First-principles data

We ran r²SCAN+rVV10 on polar orthorhombic (Pca21) Hf0.5Zr0.5O2 with Mg on 3.12% of the cation sites, compensating vacancies on 1.56% of the O sites and uncompensated vacancies on 3.12% of the O sites (stress-free, one quasi-random Zr16Hf15MgO61 cell) (remark: not checked against measurements) and found that its average clamped static dielectric constant is 24.0, its mean high-frequency relative permittivity is 5.17, its static dielectric tensor component ε_11 at fixed strain, with 1 along the long axis a is 20.5, its static dielectric tensor component ε_22 at constant strain is 25.3 and its static dielectric constant along the polar c axis at fixed strain is 26.0.
When the reaction Co(iPr-dad)2(g) + Si2Cl6(g) → CoSi(s) + 4 CH3CHCH2(g) + SiCl2(g) + 4 HCN(g) + 4 HCl(g) (iPr-dad: 1,4-diisopropyl-1,4-diazabutadiene) is calculated with ωB97M-V with measured sublimation enthalpies and rev-vdW-DF2's formation energy of the solid (remark: this method missed its lab check), the reaction enthalpy at 298 K is 9.72 eV.
We ran optB88-vdW//rev-vdW-DF2 on the fragmentation of adsorbed CHNH2 into NH2 and CH adspecies on Si-terminated NbSi2(10-12) (remark: the same calculation in rev-vdW-DF2 missed its lab check; the surface itself rearranges) and found that its activation barrier relative to the adsorbed reactant is 0.96 eV.
When Si occupying one Ti lattice site in an orthorhombic-phase Hf0.5Zr0.5O2 stack with TiN(111) top and bottom electrodes and excess O at an areal density of 5.6 nm⁻² (interface 1, electrode-side interfacial plane, coordination 3 N + 3 O, 6.3×10^13 cm^-2) is calculated with GGA-PBEsol (remark: one site in one model; not checked against measurements), the ΔE_f at E_F = E_F(electrode), w.r.t. Si and hcp-Ti is 3.64 eV.
When the reaction Mo(C6H6)2* + O* → Mo(C6H6)* + cyclo[CH(O)CHCHCHCHCH]* on Mo(110) precovered with 9.1 O per nm² (cell cross-section 1.75 nm^2) is calculated with r²SCAN+rVV10//rev-vdW-DF2 (remark: the same calculation in rev-vdW-DF2 missed its lab check on clean surfaces' barriers; the barrier may be far too high, as the path may not begin at the reactant's lowest pose; a lower path, on which other bonds change too, may exist; the clean surface's value is doubtful; DFT didn't follow the whole path; the clean surface's cell may differ in width; it binds differently on the clean surface), the transition-state energy relative to that on the clean surface, both referenced to the gas phase is 1.12 eV.
We ran PBEsol on r²SCAN geometries on slip by 1/6[11-2] on (111) in Pt (Fm-3m) (under 3% tensile strain along the plane's normal, counting the work against that constant stress) (remark: not checked against measurements; the energy rises all the way to the end) and found that its γ_us (normal relaxation only) is 250 mJ/m².
We ran DD-r²SCAN on an iridium-on-silicon substitution in 4H-carborundum (at the h site of Si, total magnetic moment 2 μ_B for q = -1 and 3 μ_B for q = -2) (remark: such values missed their lab check) and found that its E_em for electron capture at q = -1 (vertical, if radiative) is 0.28 eV, its vertical photoionisation energy for electron release from charge state -2 is 0.86 eV, its vertical photoluminescence energy for hole capture at charge -2 is 2.64 eV and its vertical valence-band-to-defect transition energy, initial charge -1 is 3.22 eV.
When the gas-phase reaction RuF6 + NH3 → RuF5(NH2) + HF is calculated with r²SCAN-D4//PBE0-D3(BJ) (remark: not checked against measurements; the functionals disagree widely), the 298 K reaction enthalpy is -87.1 kJ/mol.